DFT results

| crystal | symmetry | system | expt. | theory | remark | result |
|---|---|---|---|---|---|---|
| HfZrTiN3 | Imm2, orthorhombic | [100] axis strained by +1.5%, remaining dimensions unchanged | - | SevenNet-l3i5 (machine-learned potential) | - | elastic strain energy 3.080 meV per atom; uniaxial stress (+ tensile, − compressive) 5.782 GPa |
| TiCo2Hg | Fm-3m | on the lattice of TiCo2Sn | - | PET-OMat-S (machine-learned potential) | without LO-TO splitting | maximum zone-center phonon frequency (no LO-TO splitting) 203 cm⁻¹ |
| Cu2CoSnSe4 | Fmm2, orthorhombic | uniaxially strained by -3% along [001] | - | DFT-PBEsol | - | electronic density of states near the Fermi level (within about 0.4 eV) 0.499 states/eV per atom; largest local spin magnetic moment μ_spin 1.761 μ_B; elastic strain energy 2.307 meV per atom; uniaxial stress (+ tensile, − compressive) -1.060 GPa |
| NbW2Mo | Pm, monoclinic | uniaxially strained by +0.75% along [100] | - | DFT-PBE | - | mean atomic volume 16 A^3/atom |
| TaTiSi2 | Cmmm, orthorhombic | - | - | MACE-MPA-0 (machine-learned potential) | - | incompressibility 165 GPa |
| Cd2Zn2S3Se | P3m1, trigonal | (0001)-plane biaxial strain: +3% | - | PET-OMAD-S (machine-learned potential) | - | mean atomic volume 24 A^3/atom |
| Mn2CoNi | Pmmm | +2.25% biaxial strain in the (100) plane | - | DFT-PBEsol | - | magnetic moment 0.3 μ_B/atom |
| hcp Ni | P6_3/mmc, hexagonal | - | Ni (Fm-3m): saturation moment per atom 0.606 μB (extrapolated to 0 K) | revPBE | - | magnetic moment 0.7 μ_B/atom |
| Li4VO4 | Cmcm | - | - | PBE+U | - | magnetic moment 0.1 μ_B/atom |
| AuIn5Se8 | F-43m, cubic | - | - | DFT-r2SCAN | - | mass per unit volume 6.300 g/cm^3; average nearest-neighbor distance 2.644 Å; a-axis lattice constant 11.39 Å; ⟨d⟩ from the Au site to its 4 NNs 2.584 Å |
| hcp Sc | P6_3/mmc, hexagonal | at 4.5 GPa | - | DFT-PBE | - | wavenumber of the lowest-lying optical phonon at the Brillouin zone centre (negative if imaginary) 138.8 cm⁻¹ |
| PtCu | P63/mmc | - | PtCu (rhombohedral mineral, R-3m): density 15.63 g/cm³ (calculated from X-ray cell) | DFT-PBEsol | - | mass per unit volume 16.06 g/cm^3; average nearest-neighbor distance 2.638 Å; a-axis lattice constant 2.690 Å; cell parameter along the c axis 8.532 Å; ⟨d⟩ from the Pt site to its 12 NNs 2.664 Å |
| LiOs2AgO6 | R32 | - | - | PET-OMat-S (machine-learned potential) | without LO-TO splitting | maximum zone-center phonon frequency (no LO-TO splitting) 654 cm⁻¹ |
| InGaAlN3 | P3m1, trigonal | (0001)-plane biaxial strain: +1.5% | - | DFT-PBEsol | - | relative change in the (0001) interplanar spacing -0.887 % |
| CrO3 | Ama2, orthorhombic | uniaxially strained by +2% along [100] | - | optB88-vdW | doubtful | conduction-band effective mass 5.09 m0 |
| TiHfSi | P6_3/mmc, hexagonal | (0001)-plane biaxial strain: -1.2% | - | DFT-PBEsol | - | a-axis lattice constant 4.437 Å; cell parameter along the c axis 5.621 Å; mass per unit volume 8.817 g/cm^3; average nearest-neighbor distance 2.645 Å; minimum first-shell coordination distance d_min of Hf 2.811 Å; maximum distance from Hf to its first-shell neighbors 2.922 Å |